monoclinic HfO2(-111) hydroxylated to 2.3 bridged and 2.3 terminal OH groups/nm², surface Hf atom (bonded to 6 O, and to O of the adsorbate; 1.9 Å below the adsorbate-free surface's top heavy atom) beside the adsorbed product of the step O-Ta(NMe2)4* + H2O → O-Ta(NMe2)3(OH)* + HNMe2 (earlier: Ta(NMe2)5 binds at O-H and loses NMe2 as HNMe2), 0.76 nm⁻² coverage
functional: PBEsol ΔSCF on r2SCAN+rVV10 geometries
remark: its lab check passed, but had no case like this; its calibration, in a metal, may not carry over; the product may have lower forms; less sure for a transition metal in a compound
Hf 4f7/2 binding energy (referenced to the vacuum level of the adsorbate-free surface, calibrated to one measured line): 20.95 eV